Al2 Mo1 Pt1 [P4/mmm, No. 123] by SevenNet-l3i5 (machine-learned potential) => elastic constant C44 73.14 GPa, Poisson's ratio (Hill average) 0.377, longitudinal speed of sound in a polycrystal 5.155 km/s, transverse speed of sound in a polycrystal 2.288 km/s, elastic Debye temperature 311.7 K
S4 Se1 Zn5 [R3m, No. 160] by Stillinger-Weber (force field) => elastic constant C44 25.43 GPa, Poisson's ratio (Hill average) 0.353, longitudinal speed of sound in a polycrystal 5.238 km/s, transverse speed of sound in a polycrystal 2.499 km/s, elastic Debye temperature 306.1 K